r2SCAN+rVV10 run on nickel selenide NiSe [R-3m] finished: mean Ni Bader volume = 12.1 Å3, mean Se Bader volume = 23.4 Å3
r2SCAN+rVV10 run on thallium thorium telluride Tl9ThTe6 [I4/m] finished: total DOS at the Fermi energy calculated with SOC = 0.41 per eV per atom
DFT (r2SCAN) run on protactinium vanadium cobalt hydride PaVCo2H6 [R-3m] finished: unsigned on-site spin magnetic moment (Pa, w/ SOC) = 0.21 Bohr magnetons, unsigned on-site spin magnetic moment (V, w/ SOC) = 0.85 Bohr magnetons, unsigned on-site spin magnetic moment (Co, w/ SOC) = 1.18 Bohr magnetons, total spin moment (SOC included) = 3.94 μB per formula unit
DFT (r2SCAN) run on Mg-Hf-Pd compound Mg2HfPd8 [C2/m] finished: width of the energy range where the principal components of Re ε differ in sign = 0.00 eV, average interband dielectric loss factor ε″ over the 800–2500 nm band = 39
r2SCAN+rVV10 run on Cl3OSc2 [C2/m] finished: CBM effective mass = 8.20 m₀
r2SCAN+rVV10 run on thorium technetium iodide ThTcI [R-3m] finished: formation enthalpy = -0.76 eV per atom
r2SCAN + spin-orbit coupling run on C18H12BeN2O2S2 [Aea2] finished: bandgap (r2SCAN, SOC included) = 2.45 eV
DFT (r2SCAN) run on BaNi2In2 [P4/nmm] finished: 400–700 nm absorption cross section per volume of a sphere in water in the small-particle limit = 26 μm²/μm³, 700–1350 nm absorption cross section per volume of a sphere in water in the small-particle limit = 5.6 μm²/μm³